Simulation summary

[r2SCAN+rVV10//rev-vdW-DF2] reaction Al(N(CH3)2)(acac)* → Al(acac)* + N(CH3)2* on Al-terminated NiAl(100), acac: acetylacetonate (remark: the same calculation in rev-vdW-DF2 missed its lab check): transition-state energy relative to the adsorbed reactant = 1.04 eV